Simulation summary

## Fe6Ga2Al in C2/m, (010) surface
r2SCAN meta-GGA results
electron work function: 4.70 eV

## MgPdAu4 in C2/m, (1 3 -1) face
r2SCAN meta-GGA results
electron work function: 4.77 eV

## cesium hexafluorocobaltate(IV) (Cs2CoF6) in Fm-3m, (5 5 1) face, no spin
r2SCAN meta-GGA results
electron work function: 7.14 eV

## IrB3 in P63/mmc, (10-10) face
r2SCAN meta-GGA results
electron work function: 4.72 eV